{"compound": "rhombohedral NaSr3NbO6", "space_group": "R-3c", "system": "at 300 K", "method": "DFT-r2SCAN", "50% thermal conductivity accumulation frequency at 100 nm grain size [cm^-1]": 72, "90% thermal conductivity accumulation frequency at 100 nm grain size [cm^-1]": 210}
{"compound": "trigonal BaMnIrO6", "space_group": "P312", "system": "at 300 K", "method": "r2SCAN+U", "50% thermal conductivity accumulation frequency at 100 nm grain size [cm^-1]": 68, "90% thermal conductivity accumulation frequency at 100 nm grain size [cm^-1]": 225}
{"compound": "FeTi2O5", "space_group": "Cmcm", "system": "at 300 K", "method": "r2SCAN+U", "50% thermal conductivity accumulation frequency at 100 nm grain size [cm^-1]": 99, "90% thermal conductivity accumulation frequency at 100 nm grain size [cm^-1]": 348}
{"compound": "BaNd2PtO5", "space_group": "P4/mbm", "system": "at 600 K", "method": "DFT-r2SCAN", "50% thermal conductivity accumulation frequency at 100 nm grain size [cm^-1]": 75, "90% thermal conductivity accumulation frequency at 100 nm grain size [cm^-1]": 406}